Calculated properties

AuCuAl2Te4 (I-42m) was studied in GGA-PBEsol, where its calculated energy gap equals 0.38 eV.
Within Stillinger-Weber (force field), monoclinic Zn2HgCdTe2Se2 (Cm) is found to have a compression modulus of 54 GPa.